Simulation summary

Calculations on the aqueous conversion of [LaF3(H2O)5] (distorted dodecahedral, singlet) to [LaF3(H2O)3] (octahedral, singlet) (balanced by liquid water) with r2SCAN-D4/SMD//B3LYP-D4 with no outer waters (remark: not checked against measurements) yield a Gibbs energy change under standard-state conditions at 25 °C of -6.0 kJ mol⁻¹.

Calculations on the aqueous conversion of [Cu(CH3S)(H2O)2] (distorted T-shaped, singlet, ligand bound by 1 thiol S) to [Cu(CH3S)(H2O)] (linear, singlet, ligand bound by 1 thiol S) (balanced by liquid water; ligand, in any protonation state: methanethiolate) with ωB97M-V/SMD//B3LYP-D4 with no outer waters (remark: not checked against measurements) yield a Gibbs energy change under standard-state conditions at 25 °C of -6.8 kJ mol⁻¹.